Simulation summary

Formula & Space group & System & Theory & Remark & Formation energy [eV] \\
\hline
BaO6Sc2Sr2 & I4/mmm & neutral antisite scandium on the strontium sublattice (ScSr), supercell size: 33 atoms, reference: pure elements & DFT-PBEsol & - & 0.7 \\
Hf2YZn6 & P6/mmm & neutral antisite zinc on the hafnium sublattice (ZnHf), supercell size: 27 atoms, reference: pure elements & MACE-MPA-0 (machine-learned potential) & - & 1.0 \\
Fe2Ni9Rh & P4/mmm & neutral nickel vacancy (VNi) (site 1 of 4), supercell size: 48 atoms, reference: pure elements & DFT-PBEsol & - & 1.5 \\
Ba2LuInSe5 & P21 & neutral Lu-on-Ba antisite (site 2 of 2), 36-atom cell, from the pure elements & r2SCAN+D3(BJ) & - & 2.1 \\
Ga2SSe2 & Cc & neutral selenium vacancy (VSe) (site 1 of 2), supercell size: 30 atoms, reference: pure elements & DFT-PBEsol & - & 2.5 \\
Sn2Ge3S2Se3 & Cm & neutral Ge-on-Se antisite (site 3 of 3), 30-atom cell, from the pure elements & PET-OMat-S (machine-learned potential) & - & 1.5 \\
Sr3Sc2Cu2O5Se2 & I4/mmm & neutral Cu vacancy, 28-atom cell, from the pure elements & rVV10 & doubtful: it includes the strain energy of another functional's geometry & -0.1 \\
WV2IrO8 & Imm2 & neutral O vacancy (site 4 of 4), 36-atom cell, from the pure elements & DFT (r2SCAN) & - & 4.3 \\